Computed values

Calculations on Al-doped monoclinic Hf$_{0.5}$Zr$_{0.5}$O$_{2}$ (P21/c) with Al on 6.25% of cation sites and charge-compensating vacancies on 1.56% of O sites (on a (001) polar-phase template at +3% epitaxial strain, in its own energetically favored orientation, one Hf$_{15}$Zr$_{15}$Al$_{2}$O$_{63}$ quasirandom configuration) with r²SCAN (remark: not checked against measurements) yield a one third of the trace of the static dielectric tensor at fixed strain of 18.7, an ε$_{zz}$(0) at fixed strain, z along the film normal, long and twofold axes perpendicular to z of 20.4, a mean optical dielectric constant of 4.57, a lowest principal static dielectric constant at constant strain of 16.1, a median principal value of the static relative permittivity tensor, constant strain of 19.1 and a largest principal static ε$_{r}$ at constant strain of 20.9.

Calculations on tetragonal-phase ZrO$_{2}$ with space group P42/nmc (on a (011) polar-phase template at -1% epitaxial strain, each phase in its own minimum-energy orientation) with r²SCAN+rVV10 (remark: this method missed its lab check) yield a one third of the trace of the static dielectric tensor at fixed strain of 52.0, a static relative permittivity perpendicular to the film plane, strain held fixed, 4-fold axis lying in the plane of 89.4, a lowest principal static dielectric constant at constant strain of 18.1, a median principal value of the static relative permittivity tensor, constant strain of 48.4 and a largest principal static ε$_{r}$ at constant strain of 89.4.

Calculations on N-doped Pca2₁ HfO$_{2}$ with N substituting on 3.12% of the anion sublattice and compensating O vacancies on 1.56% of O sites (no applied stress or strain, modeled with a Hf$_{32}$O$_{61}$N$_{2}$ cell) with r²SCAN+rVV10 yield a one third of the trace of the static dielectric tensor at fixed strain of 20.8, a static dielectric constant along the long a axis at fixed strain of 18.8, an ε$_{22}$(0), electronic plus ionic, at fixed strain of 21.9 and a static dielectric constant parallel to the polarization axis c at constant strain of 21.6.

With LDA, we obtain for the perovskite modification of BaZrO$_{3}$ ((001) film, -1% epitaxial strain, I4/mcm phase, pseudocubic a ≤ b, monodomain, at constant strain and T = 0 K) (remark: not checked against measurements) an average static permittivity ⟨ε$_{s}$⟩ of 43.1, a static k value in the film thickness direction of 49.0, an ε$_{s}$ along a of 40.1, a static dielectric constant along b of 40.1 and a c-axis static dielectric constant of 49.0.

With GGA-PBEsol, we obtain for anatase TiO$_{2}$ co-doped with 1 Ga and 1 P on Ti sites per 8 formula units (stress-free P1 cell, most stable atomic arrangement found, axes from the ideal anatase lattice (a ≤ b), evaluated for a single domain at 0 K with strain clamped) (remark: the same calculation in r2SCAN+rVV10 missed its lab check; the cell is polar, so this may be a frozen ferroelectric's response) an average static permittivity ⟨ε$_{s}$⟩ of 30.2, an ε$_{s}$ along a of 36.2, a static dielectric constant along b of 37.8 and a c-axis static dielectric constant of 16.5.

With r²SCAN, we obtain for monoclinic Hf$_{0.5}$Zr$_{0.5}$O$_{2}$ (P21/c) (on a (011) polar-phase template at -1% epitaxial strain, in its own energetically favored orientation, one Hf$_{16}$Zr$_{16}$O$_{64}$ quasirandom configuration) (remark: not checked against measurements) a one third of the trace of the static dielectric tensor at fixed strain of 22.8, a static permittivity normal to the film (at fixed strain, with its long axis at about 45° to the film's normal, its twofold axis in the film's plane and the normal within its acute angle) of 19.3, a mean optical dielectric constant of 4.70, a lowest principal static dielectric constant at constant strain of 16.6, a median principal value of the static relative permittivity tensor, constant strain of 23.9 and a largest principal static ε$_{r}$ at constant strain of 27.8.

With GGA-PBEsol, we obtain for Ce-doped tetragonal Hf$_{0.5}$Zr$_{0.5}$O$_{2}$ (P42/nmc) with 6.25% of the cation sites substituted (on a (111) polar-phase template at +2% epitaxial strain, in its own energetically favored orientation, one Hf$_{15}$Zr$_{15}$Ce$_{2}$O$_{64}$ quasirandom configuration) (remark: the same calculation in r2SCAN+rVV10 missed its lab check; the tetragonal cell is distorted, and is tetragonal only on average) a one third of the trace of the static dielectric tensor at fixed strain of 30.6, a static κ normal to the film at fixed strain, fourfold axis about 55° off the film normal of 27.7, a lowest principal static dielectric constant at constant strain of 21.1, a median principal value of the static relative permittivity tensor, constant strain of 32.2 and a largest principal static ε$_{r}$ at constant strain of 38.5.

With GGA-PBEsol, we obtain for polar orthorhombic HfO$_{2}$ (space group 29) with a cation-site Si fraction of 6.25% ((111)-oriented film at 0% biaxial strain, single Hf$_{30}$Si$_{2}$O$_{64}$ special quasirandom structure) (remark: not checked against measurements) a one third of the trace of the static dielectric tensor at fixed strain of 24.8, a film k value (static, out-of-plane, fixed strain) of 25.6, a mean optical dielectric constant of 5.04, a static dielectric constant along the long a axis at fixed strain of 19.7, an ε$_{22}$(0), electronic plus ionic, at fixed strain of 27.9 and a static dielectric constant parallel to the polarization axis c at constant strain of 26.8.

Calculations on ZrO$_{2}$ in the tetragonal P42/nmc structure with Y replacing 18.8% of the cations, charge-balanced by vacancies on 4.69% of the O sites (relaxed lattice parameters and positions (zero stress), one Zr$_{26}$Y$_{6}$O$_{61}$ SQS, no configurational averaging) with HSE (remark: the same calculation in r2SCAN+rVV10 missed its lab check; the tetragonal cell is distorted, and is tetragonal only on average; nearer to cubic than to tetragonal) yield a one third of the trace of the static dielectric tensor at fixed strain of 30.9, a lowest principal static dielectric constant at constant strain of 28.3, a median principal value of the static relative permittivity tensor, constant strain of 31.3 and a largest principal static ε$_{r}$ at constant strain of 33.2.

Calculations on Ti-doped tetragonal ZrO$_{2}$ (P42/nmc) with 12.5% of the cation sites substituted (on a (111) polar-phase template at +2% epitaxial strain, in its own energetically favored orientation, one Zr$_{28}$Ti$_{4}$O$_{64}$ quasirandom configuration) with r²SCAN (remark: the same calculation in r2SCAN+rVV10 missed its lab check; the tetragonal cell is distorted, and is tetragonal only on average; functionals disagree widely) yield a one third of the trace of the static dielectric tensor at fixed strain of 45.1, a static κ normal to the film at fixed strain, fourfold axis about 55° off the film normal of 34.2, a lowest principal static dielectric constant at constant strain of 18.7, a median principal value of the static relative permittivity tensor, constant strain of 41.3 and a largest principal static ε$_{r}$ at constant strain of 75.2.

Calculations on polar orthorhombic Hf$_{0.5}$Zr$_{0.5}$O$_{2}$ (space group 29) with cation-site Y at 6.25% and compensating O vacancies on 1.56% of the O sublattice ((001)-oriented film at -2% biaxial strain, single Hf$_{15}$Zr$_{15}$Y$_{2}$O$_{63}$ special quasirandom structure) with r²SCAN+rVV10 (remark: not checked against measurements) yield a one third of the trace of the static dielectric tensor at fixed strain of 21.6, a film k value (static, out-of-plane, fixed strain) of 24.2, a mean optical dielectric constant of 4.83, a static dielectric constant along the long a axis at fixed strain of 18.6, an ε$_{22}$(0), electronic plus ionic, at fixed strain of 21.9 and a static dielectric constant parallel to the polarization axis c at constant strain of 24.2.

With r²SCAN, we obtain for polar o-Hf$_{0.5}$Zr$_{0.5}$O$_{2}$ co-doped on the cation sublattice with Sc (6.25%) and W (3.12%) (relaxed lattice parameters and positions (zero stress), one Zr$_{15}$Hf$_{14}$Sc$_{2}$WO$_{64}$ SQS, no configurational averaging) a one third of the trace of the static dielectric tensor at fixed strain of 24.5, a static dielectric constant along the long a axis at fixed strain of 20.9, an ε$_{22}$(0), electronic plus ionic, at fixed strain of 26.7 and a static dielectric constant parallel to the polarization axis c at constant strain of 25.8.

With GGA-PBEsol, we obtain for Ti-doped tetragonal HfO$_{2}$ (P42/nmc) with 12.5% of the cation sites substituted (on a (111) polar-phase template at -2% epitaxial strain, in its own energetically favored orientation, one Hf$_{28}$Ti$_{4}$O$_{64}$ quasirandom configuration) (remark: the same calculation in r2SCAN+rVV10 missed its lab check; the tetragonal cell is distorted, and is tetragonal only on average; linear only in small fields; functionals disagree widely) a one third of the trace of the static dielectric tensor at fixed strain of 69.9, a static κ normal to the film at fixed strain, fourfold axis about 55° off the film normal of 108.3, a lowest principal static dielectric constant at constant strain of 20.0, a median principal value of the static relative permittivity tensor, constant strain of 50.1 and a largest principal static ε$_{r}$ at constant strain of 139.6.

Calculations on a rutile cell of 8 TiO$_{2}$ formula units with 2 Ti replaced with Al and 1 O atom removed (lowest arrangement found, (110) film strained 50% of the way to the lattice of MoO2, space group Cm, the ideal rutile cell's axes a ≤ b, single domain at 0 K and fixed strain) with LDA (remark: the same calculation in r2SCAN+rVV10 missed its lab check; the cell is polar, so this may be a frozen ferroelectric's response; undoped rutile TiO2 comes out much too soft) yield an average static permittivity ⟨ε$_{s}$⟩ of 65.8, a static k value in the film thickness direction of 51.8, an ε$_{s}$ along a of 47.5, a static dielectric constant along b of 47.5 and a c-axis static dielectric constant of 102.

Calculations on monoclinic (P21/c) Hf0.5Zr0.5O2 with Zn on 3.12% of the cation sites and compensating vacancies on 1.56% of the O sites (clamped to the polar phase's (111) plane at 0% biaxial strain, in its own lowest orientation, one quasi-random Zr16Hf15ZnO63 cell) with r²SCAN+rVV10 (remark: not checked against measurements; the monoclinic phase is strongly distorted) yield a one third of the trace of the static dielectric tensor at fixed strain of 28.6, an ε$_{r}$,⊥ (static, clamped), long axis ~55° and twofold axis ~55° to the film's normal, normal within its acute angle of 22.7, a mean optical dielectric constant of 4.69, a lowest principal static dielectric constant at constant strain of 16.7, a median principal value of the static relative permittivity tensor, constant strain of 23.8 and a largest principal static ε$_{r}$ at constant strain of 45.4.

With LDA, we obtain for Sm-doped monoclinic HfO$_{2}$ (P21/c) with Sm on 6.25% of cation sites and charge-compensating vacancies on 1.56% of O sites (relaxed lattice parameters and positions (zero stress), one Hf$_{30}$Sm$_{2}$O$_{63}$ SQS, no configurational averaging) a one third of the trace of the static dielectric tensor at fixed strain of 17.3, a lowest principal static dielectric constant at constant strain of 14.5, a median principal value of the static relative permittivity tensor, constant strain of 17.8 and a largest principal static ε$_{r}$ at constant strain of 19.6.

With LDA, we obtain for Sr-doped monoclinic Hf$_{0.5}$Zr$_{0.5}$O$_{2}$ (P21/c) with Sr on 9.38% of cation sites and charge-compensating vacancies on 4.69% of O sites (relaxed lattice parameters and positions (zero stress), one Zr$_{15}$Hf$_{14}$Sr$_{3}$O$_{61}$ SQS, no configurational averaging) a one third of the trace of the static dielectric tensor at fixed strain of 19.1, a lowest principal static dielectric constant at constant strain of 16.6, a median principal value of the static relative permittivity tensor, constant strain of 19.8 and a largest principal static ε$_{r}$ at constant strain of 21.1.

With LDA, we obtain for Zr-doped CaTiO$_{3}$ perovskite (7 Zr replacing Ti per 8 f.u.) (single quasirandom supercell, lattice fixed at its zero-stress parameters, P$\bar{1}$ phase, a ≤ b ≤ c in pseudocubic notation, single-domain state at 0 K) (remark: the same calculation in r2SCAN+rVV10 missed its lab check; r2SCAN+rVV10 overestimates undoped CaTiO3's permittivity) an average static permittivity ⟨ε$_{s}$⟩ of 52.9, an ε$_{s}$ along a of 75.6, a static dielectric constant along b of 41.5 and a c-axis static dielectric constant of 41.6.

Calculations on Ca-doped monoclinic HfO$_{2}$ (P21/c) with Ca on 6.25% of cation sites and charge-compensating vacancies on 3.12% of O sites (on a (001) polar-phase template at -2% epitaxial strain, in its own energetically favored orientation, one Hf$_{30}$Ca$_{2}$O$_{62}$ quasirandom configuration) with GGA-PBEsol (remark: not checked against measurements) yield a one third of the trace of the static dielectric tensor at fixed strain of 17.0, a zero-frequency out-of-plane permittivity, strain-clamped, with the long axis along the film normal and an in-plane twofold axis of 15.0, a mean optical dielectric constant of 4.86, a lowest principal static dielectric constant at constant strain of 14.7, a median principal value of the static relative permittivity tensor, constant strain of 17.8 and a largest principal static ε$_{r}$ at constant strain of 18.4.

Calculations on anatase TiO$_{2}$ co-doped with 4 Al and 4 Sb on Ti sites per 8 formula units (lowest-energy arrangement identified, zero stress, space group P2/c, ideal anatase setting with a ≤ b, monodomain, clamped (constant-strain) response at 0 K) with LDA (remark: the same calculation in r2SCAN+rVV10 missed its lab check) yield an average static permittivity ⟨ε$_{s}$⟩ of 8.93, an ε$_{s}$ along a of 9.22, a static dielectric constant along b of 9.22 and a c-axis static dielectric constant of 8.35.

With LDA, we obtain for Be-doped rock-salt MgO (8 Be replacing Mg in 16 formula units) (stress-free P1 cell, most stable ordering found, pseudocubic frame with a ≤ b ≤ c, single-domain state at 0 K, strain held fixed) (remark: the same calculation in r2SCAN+rVV10 missed its lab check; the rock-salt cell is probably only metastable; the rock-salt cell is far from its ideal form; r2SCAN+rVV10 misses the rise in permittivity seen in real (Be,Mg)O films) an average static permittivity ⟨ε$_{s}$⟩ of 9.23, an ε$_{s}$ along a of 9.57, a static dielectric constant along b of 9.38 and a c-axis static dielectric constant of 8.74.

Calculations on TiO$_{2}$ in its rutile form ((101) film at +3% biaxial strain, space group P1, the ideal rutile cell's axes, single domain at 0 K and fixed strain) with GGA-PBEsol (remark: the same calculation in r2SCAN+rVV10 missed its lab check; undoped rutile TiO2 comes out much too soft) yield an average static permittivity ⟨ε$_{s}$⟩ of 189, a static k value in the film thickness direction of 194, an ε$_{s}$ along a of 127, a static dielectric constant along b of 123 and a c-axis static dielectric constant of 318.

Calculations on HfO$_{2}$ in the tetragonal P42/nmc structure with Sc replacing 6.25% of the cations, charge-balanced by vacancies on 1.56% of the O sites (on a (111) polar-phase template at +2% epitaxial strain, in its own energetically favored orientation, one Hf$_{30}$Sc$_{2}$O$_{63}$ quasirandom configuration) with GGA-PBEsol (remark: the same calculation in r2SCAN+rVV10 missed its lab check; the tetragonal cell is distorted, and is tetragonal only on average) yield a one third of the trace of the static dielectric tensor at fixed strain of 31.1, a static κ normal to the film at fixed strain, fourfold axis about 55° off the film normal of 26.0, a lowest principal static dielectric constant at constant strain of 19.4, a median principal value of the static relative permittivity tensor, constant strain of 30.3 and a largest principal static ε$_{r}$ at constant strain of 43.6.

With r²SCAN+rVV10, we obtain for HfO$_{2}$ in the tetragonal P42/nmc structure with Nd replacing 12.5% of the cations, charge-balanced by vacancies on 3.12% of the O sites (relaxed lattice parameters and positions (zero stress), one Hf$_{28}$Nd$_{4}$O$_{62}$ SQS, no configurational averaging) (remark: this method missed its lab check; the tetragonal cell is distorted, and is tetragonal only on average; the cell is held, and may deform if free; linear only in small fields) a one third of the trace of the static dielectric tensor at fixed strain of 42.0, a lowest principal static dielectric constant at constant strain of 24.0, a median principal value of the static relative permittivity tensor, constant strain of 44.9 and a largest principal static ε$_{r}$ at constant strain of 57.3.

With GGA-PBEsol, we obtain for tetragonal (P42/nmc) Hf0.5Zr0.5O2 with Cr on 6.25% of the cation sites and compensating vacancies on 1.56% of the O sites (stress-free, one quasi-random Hf15Zr15Cr2O63 cell) (remark: the same calculation in r2SCAN+rVV10 missed its lab check; the tetragonal cell is distorted, and is tetragonal only on average) a one third of the trace of the static dielectric tensor at fixed strain of 35.5, a lowest principal static dielectric constant at constant strain of 21.0, a median principal value of the static relative permittivity tensor, constant strain of 39.0 and a largest principal static ε$_{r}$ at constant strain of 46.5.

Calculations on Pca2_1 HfO$_{2}$:Si with 6.25% Si on the cation sublattice and 1.56% uncompensated O vacancies on the O sublattice (relaxed lattice parameters and positions (zero stress), one Hf$_{30}$Si$_{2}$O$_{63}$ SQS, no configurational averaging) with r²SCAN (remark: not checked against measurements) yield a one third of the trace of the static dielectric tensor at fixed strain of 23.2, a mean optical dielectric constant of 4.78, a static dielectric constant along the long a axis at fixed strain of 19.0, an ε$_{22}$(0), electronic plus ionic, at fixed strain of 25.6 and a static dielectric constant parallel to the polarization axis c at constant strain of 24.9.

Calculations on P21/c monoclinic Hf$_{0.5}$Zr$_{0.5}$O$_{2}$ with cation-site La (6.25%) and anion-site F (3.12%) (relaxed lattice parameters and positions (zero stress), one Hf$_{15}$Zr$_{15}$La$_{2}$O$_{62}$F$_{2}$ SQS, no configurational averaging) with HSE yield a one third of the trace of the static dielectric tensor at fixed strain of 19.2, a lowest principal static dielectric constant at constant strain of 16.3, a median principal value of the static relative permittivity tensor, constant strain of 19.6 and a largest principal static ε$_{r}$ at constant strain of 21.7.

With GGA-PBEsol, we obtain for C-doped tetragonal ZrO$_{2}$ (P42/nmc) with 6.25% of the cation sites substituted (relaxed lattice parameters and positions (zero stress), one Zr$_{30}$C$_{2}$O$_{64}$ SQS, no configurational averaging) (remark: the same calculation in r2SCAN+rVV10 missed its lab check; the tetragonal cell is distorted, and is tetragonal only on average) a one third of the trace of the static dielectric tensor at fixed strain of 30.1, a lowest principal static dielectric constant at constant strain of 24.0, a median principal value of the static relative permittivity tensor, constant strain of 31.8 and a largest principal static ε$_{r}$ at constant strain of 34.4.

Calculations on Y–Sc co-doped polar o-phase HfO$_{2}$ (Pca2_1) with Y on 6.25% and Sc on 6.25% of cation sites, compensated by vacancies on 3.12% of O sites (relaxed lattice parameters and positions (zero stress), one Hf$_{28}$Y$_{2}$Sc$_{2}$O$_{62}$ SQS, no configurational averaging) with GGA-PBEsol yield a one third of the trace of the static dielectric tensor at fixed strain of 22.4, a static dielectric constant along the long a axis at fixed strain of 20.0, an ε$_{22}$(0), electronic plus ionic, at fixed strain of 23.2 and a static dielectric constant parallel to the polarization axis c at constant strain of 23.9.

With r²SCAN, we obtain for ZrO$_{2}$ in the tetragonal P42/nmc structure with Co replacing 9.38% of the cations, charge-balanced by vacancies on 4.69% of the O sites (relaxed lattice parameters and positions (zero stress), one Zr$_{29}$Co$_{3}$O$_{61}$ SQS, no configurational averaging) (remark: the same calculation in r2SCAN+rVV10 missed its lab check; the tetragonal cell is distorted, and is tetragonal only on average) a one third of the trace of the static dielectric tensor at fixed strain of 34.9, a lowest principal static dielectric constant at constant strain of 21.6, a median principal value of the static relative permittivity tensor, constant strain of 36.4 and a largest principal static ε$_{r}$ at constant strain of 46.8.

With HSE, we obtain for P21/c monoclinic ZrO$_{2}$ with cation-site V (12.5%) and anion-site N (6.25%) (relaxed lattice parameters and positions (zero stress), one Zr$_{28}$V$_{4}$O$_{60}$N$_{4}$ SQS, no configurational averaging) a one third of the trace of the static dielectric tensor at fixed strain of 20.8, a lowest principal static dielectric constant at constant strain of 17.4, a median principal value of the static relative permittivity tensor, constant strain of 21.8 and a largest principal static ε$_{r}$ at constant strain of 23.2.

With r²SCAN, we obtain for polar orthorhombic (Pca21) ZrO2 with Dy on 6.25% of the cation sites and compensating vacancies on 1.56% of the O sites (stress-free, one quasi-random Zr30Dy2O63 cell) a one third of the trace of the static dielectric tensor at fixed strain of 26.1, a static dielectric constant along the long a axis at fixed strain of 21.7, an ε$_{22}$(0), electronic plus ionic, at fixed strain of 27.5 and a static dielectric constant parallel to the polarization axis c at constant strain of 29.1.